Simulation summary

r2SCAN run on orthorhombic Mg2Pd5Ag (space group No. 55) finished: intraband plasma frequency = 4.75 eV, root-mean-square Fermi velocity = 4.71 ×10⁵ m/s, ρλ = 12.3 ×10⁻¹⁶ Ω m², ωp,min = 4.67 eV, maximum plasma energy ħω_p = 4.86 eV, ρ × λ (best axis) = 10.8 ×10⁻¹⁶ Ω m²